First-principles data

Compound & Symmetry & System & Method & Remark & Result \\
\hline
Ge$_{2}$MgRh$_{2}$Sr & P$\bar{3}$m1 & - & GGA-PBEsol & - & DOS within ~0.2 eV of E$_{F}$ 0.541 states/eV per atom; Voigt–Reuss–Hill shear modulus 47.21 GPa; aggregate Young's modulus Y (VRH) 118.8 GPa; c$_{11}$ 185.8 GPa; c$_{12}$ 67.66 GPa; c$_{13}$ 36.16 GPa \\
ZnNi2In & P4/mmm & - & HSEsol & - & DOS within ~0.2 eV of E$_{F}$ 0.438 states/eV per atom; average Fermi velocity 6.120 10⁵ m/s; Voigt–Reuss–Hill shear modulus 40.62 GPa; aggregate Young's modulus Y (VRH) 112.1 GPa; Poisson's ratio (Hill) 0.380; longitudinal wave velocity of the polycrystalline aggregate 4.708 km s⁻¹ \\
D022 Al$_{3}$Ti & - & - & vdW-DF & - & DOS within ~0.2 eV of E$_{F}$ 0.446 states/eV per atom; average Fermi velocity 4.546 10⁵ m/s \\
GaHfV & Imma & - & DFT-LDA & - & DOS within ~0.2 eV of E$_{F}$ 0.951 states/eV per atom \\
AsHfNbP & P$\bar{6}$m2 & - & GGA-PBEsol & - & DOS within ~0.2 eV of E$_{F}$ 0.431 states/eV per atom; Voigt–Reuss–Hill shear modulus 90.02 GPa; aggregate Young's modulus Y (VRH) 227.2 GPa; c$_{11}$ 240.4 GPa; c$_{12}$ 103.0 GPa; c$_{13}$ 123.1 GPa \\
Al$_{5}$CuPt$_{4}$ & P4/m & - & PBEsol+SOC & - & DOS within ~0.2 eV of E$_{F}$ 0.330 states/eV per atom \\
InMg$_{2}$SnSr & I4mm & - & WC & - & DOS within ~0.2 eV of E$_{F}$ 0.269 states/eV per atom \\
ordered NbW$_{0.5}$Mo$_{0.5}$ & Cmm2 & - & SCAN & - & DOS within ~0.2 eV of E$_{F}$ 0.631 states/eV per atom; average Fermi velocity 6.336 10⁵ m/s \\
Cu$_{3}$HgS$_{3}$Te & R3m & - & GGA-PBEsol & - & DOS within ~0.2 eV of E$_{F}$ 0.722 states/eV per atom \\
Se$_{3}$Ti$_{2}$ & R$\bar{3}$c & biaxially strained by +0.5% in the (0001) plane & BLYP & - & DOS within ~0.2 eV of E$_{F}$ 0.746 states/eV per atom \\
MgNi$_{4}$Y & F$\bar{4}$3m & - & mBEEF & - & DOS within ~0.2 eV of E$_{F}$ 0.651 states/eV per atom \\
Ag$_{3}$Ge & Pm$\bar{3}$m & - & HSE12s & - & DOS within ~0.2 eV of E$_{F}$ 0.277 states/eV per atom; average Fermi velocity 12.51 10⁵ m/s \\
Ag$_{2}$AlLaMg & I$\bar{4}$m2 & - & optB88-vdW & - & DOS within ~0.2 eV of E$_{F}$ 0.805 states/eV per atom \\
ordered Zr$_{0.25}$Ti$_{0.75}$ & Cmcm & - & mBEEF & - & DOS within ~0.2 eV of E$_{F}$ 1.062 states/eV per atom \\
CaCu$_{2}$Ru & R3m & - & PBEsol+SOC & - & DOS within ~0.2 eV of E$_{F}$ 0.747 states/eV per atom \\
PdV & Pmma & - & r²SCAN & - & DOS within ~0.2 eV of E$_{F}$ 1.200 states/eV per atom; average Fermi velocity 2.888 10⁵ m/s \\
VFe3 & Pm-3m & -0.5% uniaxial strain along [111] & HSE & doubtful & DOS within ~0.2 eV of E$_{F}$ 0.281 states/eV per atom; spin polarization ratio near the Fermi energy -23.24 %; largest on-site spin moment 2.691 Bohr magnetons \\
ScPt2Ga & P63/mmc & - & r²SCAN & - & DOS within ~0.2 eV of E$_{F}$ 0.551 states/eV per atom \\
NbSnZr & I4/mmm & biaxially strained by +3% in the (110) plane & DFT-LDA & - & DOS within ~0.2 eV of E$_{F}$ 0.590 states/eV per atom; E(ε) − E(0) 36.50 meV/atom; mean in-plane stress (negative in compression) 8.901 GPa \\
CoCrPt$_{2}$ & P4/mmm & - & r²SCAN & doubtful & DOS within ~0.2 eV of E$_{F}$ 0.726 states/eV per atom; average Fermi velocity 4.196 10⁵ m/s; spin polarization ratio near the Fermi energy 22.95 % \\
C$_{2}$RhY & Amm2 & -1% strain applied along the [010] axis & LDA+SOC & - & DOS within ~0.2 eV of E$_{F}$ 0.203 states/eV per atom \\
Mn$_{3}$Nb$_{2}$V & P4/mmm & biaxially strained by +2% in the (110) plane & r²SCAN & - & DOS within ~0.2 eV of E$_{F}$ 0.296 states/eV per atom; E(ε) − E(0) 12.37 meV/atom; mean in-plane stress (negative in compression) 7.078 GPa \\
AlRuTi & I4mm & - & HSE12 & - & DOS within ~0.2 eV of E$_{F}$ 0.147 states/eV per atom; spin polarization ratio near the Fermi energy 99.65 %; largest on-site spin moment 0.718 Bohr magnetons \\
CuNbNi$_{6}$ & Cmmm & biaxially strained by -3% in the (001) plane & HSE12 & - & DOS within ~0.2 eV of E$_{F}$ 0.282 states/eV per atom; E(ε) − E(0) 21.27 meV/atom; mean in-plane stress (negative in compression) -9.748 GPa \\
Ba$_{2}$O & P4/nmm & - & DFT-LDA & - & DOS within ~0.2 eV of E$_{F}$ 0.723 states/eV per atom \\
In$_{3}$MgSr$_{2}$ & Cm & - & BLYP & - & DOS within ~0.2 eV of E$_{F}$ 0.420 states/eV per atom \\
ordered Ta$_{0.5}$Nb$_{0.5}$Mo$_{3}$ & P4/mmm & - & DFT-LDA & - & DOS within ~0.2 eV of E$_{F}$ 0.485 states/eV per atom \\
AgCu5 & P-62m & - & HSE & - & DOS within ~0.2 eV of E$_{F}$ 0.258 states/eV per atom \\
Sc2ZrIn & P4/mmm & - & r²SCAN & - & DOS within ~0.2 eV of E$_{F}$ 0.862 states/eV per atom; average Fermi velocity 3.212 10⁵ m/s \\
Cu5Au & C2/m & on the lattice of Cu5In & HSE & - & DOS within ~0.2 eV of E$_{F}$ 0.226 states/eV per atom \\
rock-salt ZnTe & Fm-3m & - & GGA-PBEsol & - & DOS within ~0.2 eV of E$_{F}$ 0.503 states/eV per atom \\
Ba$_{2}$CuGe$_{6}$Ni & Amm2 & - & GGA-PBEsol & - & DOS within ~0.2 eV of E$_{F}$ 0.330 states/eV per atom \\